Computed values

| crystal | space group | case | functional | remark | γ$_{surf}$ [J/m2] |
|---|---|---|---|---|---|
| Rh$_{5}$Fe$_{4}$Mg(110) surface | #123 | 6.3 Å thick film | r2SCAN | - | 2.1 |
| Tl3In2I5 | C2/m | (100) surface, 14.0 Å film | PBEsol | doubtful: the cells may differ in a second way, such as a distortion that only some of them made, so their differences needn't come from the stated change | 0.1 |
| In$_{2}$AuPd$_{8}$(110) surface | #12 | 7.7 Å thick film | HISS | doubtful: it includes the strain energy of another functional's geometry | 1.4 |
| Sr2In2Al | C2/m | (001) surface, 10.5 Å film | MACE-MPA-0 (machine-learned potential) | - | 0.5 |